DFT results

With r2SCAN+rVV10, we obtain for the face-centered cubic Al(100)/cation-ordered rock-salt Li₃NbO₄(100) interface a smallest cross-interface atomic separation of 1.85 angstrom and a dipole-induced potential shift at the interface of 1.45 eV.
Calculations on the cubic Fe(110)/cubic AlP(110) interface with r2SCAN+rVV10 yield a smallest cross-interface atomic separation of 2.31 angstrom and a dipole-induced potential shift at the interface of 0.595 eV.
Calculations on the rhombohedral IrF₃(0001)/trigonal AlPO₄(0001) interface with r2SCAN+rVV10 yield a smallest cross-interface atomic separation of 1.76 angstrom and a dipole-induced potential shift at the interface of -0.533 eV.
Calculations on the fcc Cu(100)/tetragonal Sr₃Ti₂O₇(001) interface, lattice match 2 with r2SCAN+rVV10 yield a smallest cross-interface atomic separation of 2.04 angstrom and a dipole-induced potential shift at the interface of 2.90 eV.
Calculations on the tetragonal Mo₅Si₃(101)/orthorhombic FeP₂(010) interface with r2SCAN+rVV10 yield a smallest cross-interface atomic separation of 2.35 angstrom and a dipole-induced potential shift at the interface of -0.722 eV.
With r2SCAN+rVV10, we obtain for the orthorhombic Nb₂C(100)/trigonal MgAl₂C₂(101̄1) interface a smallest cross-interface atomic separation of 1.98 angstrom and a dipole-induced potential shift at the interface of 0.322 eV.
With r2SCAN+rVV10, we obtain for the rhombohedral KPrS₂(101̄4)/cubic Si(100) interface a smallest cross-interface atomic separation of 2.21 angstrom and a dipole-induced potential shift at the interface of -1.29 eV.
Calculations on the α-Co₂Si(101)/L-Mg₂NF(101) interface with r2SCAN+rVV10 yield a smallest cross-interface atomic separation of 1.82 angstrom and a dipole-induced potential shift at the interface of 2.35 eV.
With r2SCAN+rVV10, we obtain for P6/mmm ThNi2(0001) on R-3c AlF3(01-12) a smallest cross-interface atomic separation of 2.49 angstrom and a dipole-induced potential shift at the interface of -2.78 eV.
Calculations on the hexagonal Hf₃Al₃C₅(0001)/cubic CdS(110) interface with r2SCAN+rVV10 yield a smallest cross-interface atomic separation of 2.30 angstrom and a dipole-induced potential shift at the interface of -1.88 eV.
Calculations on the face-centered cubic Pt(110)/tetragonal SrAu₂O₄(110) interface with r2SCAN+rVV10 yield a smallest cross-interface atomic separation of 1.95 angstrom and a dipole-induced potential shift at the interface of 0.0262 eV.
With r2SCAN+rVV10, we obtain for the trigonal PtSe₂(0001)/cubic BaS(100) interface a smallest cross-interface atomic separation of 3.47 angstrom and a dipole-induced potential shift at the interface of 0.922 eV.
Calculations on Fm-3m Ag(110) on Pm-3m Sr3BiN(110) with r2SCAN+rVV10 yield a smallest cross-interface atomic separation of 2.38 angstrom and a dipole-induced potential shift at the interface of 2.41 eV.
Calculations on the hexagonal Mg(0001)/cubic ScPtSb(110) interface with r2SCAN+rVV10 yield a smallest cross-interface atomic separation of 2.69 angstrom and a dipole-induced potential shift at the interface of 0.00748 eV.
Calculations on the hexagonal Zr(0001)/α-Li₂O(111) interface with r2SCAN+rVV10 yield a smallest cross-interface atomic separation of 2.74 angstrom and a dipole-induced potential shift at the interface of 3.74 eV.
With r2SCAN+rVV10, we obtain for the fcc Cu(100)/tetragonal Sr₃SiO₅(100) interface a smallest cross-interface atomic separation of 2.07 angstrom and a dipole-induced potential shift at the interface of 2.67 eV.